Calculated properties

compound	space group	theory	result	experiment
YAl	Pbcm	DFT-r2SCAN	formation energy -0.5 eV/atom	-
SrPtGa4	Cmcm	DFT-r2SCAN	states at the Fermi level 0.28 per eV per atom	-
Cs3V2Br9	P63/mmc	r2SCAN+U+rVV10 shifted to the HSE06 gap	calculated onset above band gap 0.28 eV; onset of direct absorption at 10 per μm 3.37 eV; direct absorption at 589 nm 0.00 per μm; efficiency of an ideal solar cell 0.5 μm thick by direct absorption 9.9 %	-
La3SbN	P4/mbm	r2SCAN+rVV10	reflectance (450 nm) 32 %; reflectance (550 nm) 16 %; reflectance (633 nm) 43 %; reflectance (650 nm) 47 %	-
Y4Co3	R-3m	DFT-r2SCAN	resistivity times mean free path along worst axis 59.0 ×10⁻¹⁶ Ω m²	-
LaNi2GeP	P4/nmm	DFT-r2SCAN	mean Bader basin volume (La) 19.5 Å³; mean Bader basin volume (Ni) 13.0 Å³; mean Bader basin volume (Ge) 16.8 Å³; mean Bader basin volume (P) 17.8 Å³	-
(H3O)Br·H2O	P21/c	r2SCAN+rVV10	energy above hull 3 meV/atom; cohesive energy 3.29 eV/atom; density 2.29 g/cm³	density 2.204 g/cm³ (single crystal, 83 K, X-ray density, X-ray diffraction)
VPt5P	P4/mmm	DFT-r2SCAN	mean Bader charge (V) 1.42 e; mean Bader charge (Pt) -0.35 e; mean Bader charge (P) 0.31 e	-